Calculated properties

amorphous SiO2 with 4.1 × 10¹⁴ F atoms/cm², etch step (*O)SiF3 + HF(g) + NH3(g) → *OH + NH3(g) + SiF4(g) (HF breaking the last Si-O back bond, with NH3 as the proton's relay; once the site has reacted with 1 HF), at the Si that starts bonded to F at 1.56, F at 1.57, F at 1.57 and O at 1.61 Å, whose 1.61 Å bond breaks, 1.45 nm² cell by RPBE//r²SCAN+rVV10 (remark: not checked against measurements; a lower adsorbed state, with the proton already passed, may exist; one patch of a glass that a learned potential made; one site of one small amorphous model; the surface is metastable, as it has a lower form) → energy of co-adsorption of both molecules prior to reaction (exothermic negative) -0.44 eV
Si(111) with a monolayer of H (one on each outermost Si atom), etch step (*Si)GeHF2 + HF(g) + H2O(g) → *SiH + GeHF3(g) + H2O(g) (HF breaking the last Ge-Si back bond, with H2O as the proton's relay), 1.15 nm² cell by HSE06-D3(BJ)//r²SCAN+rVV10 with a CCSD(T) cluster correction (remark: not checked against measurements) → energy of co-adsorption of both molecules prior to reaction (exothermic negative) -0.74 eV, ΔE_rxn with reactants and products at infinite separation -0.06 eV, reaction energy ΔE_r (free reactants to adsorbed products, desorption excluded) -0.41 eV, energy required to desorb both gaseous products 0.35 eV